Simulation summary

monoclinic AlGa3N4(010) surface (space group #8), d_slab = 6.3 Å by HSEsol -> conduction band minimum below the vacuum level 3.43 eV
rhombohedral RhPt(10-10) surface (space group #166), d_slab = 3.9 Å by r²SCAN -> density of states N(E) averaged over approximately EF ± 0.2 eV 1.768 states/eV per atom
orthorhombic NbWCN (space group #25), neutral antisite carbon on the nitrogen sublattice, 32-site supercell, all Δμ = 0 relative to the elemental phases by r2SCAN+SOC (remark: doubtful: it includes the strain energy of another functional's geometry) -> formation enthalpy 1.23 eV
SrCaTi2O6, film with its surfaces parallel to the (100) planes, ≈8 Å thick, O → S substitution at the outermost O sites by r2SCAN+D3(BJ)-ATM -> conduction band minimum below the vacuum level 5.69 eV
cubic YTh3(111) surface (space group #221), d_slab = 11.5 Å by GGA-PBEsol -> density of states N(E) averaged over approximately EF ± 0.2 eV 1.363 states/eV per atom
monoclinic HfZrSe4 (space group #12), nanosheet, layer count 2 by DFT-LDA -> conduction band minimum below the vacuum level 5.44 eV
monoclinic Ni8Al4BiSb3 (space group #8) by optB88-vdW -> atomic volume 15.6 Å³ per atom
InGa2N3 (space group Cm) by GGA-PBE -> minimum atomic pair distance r_min 1.941 Å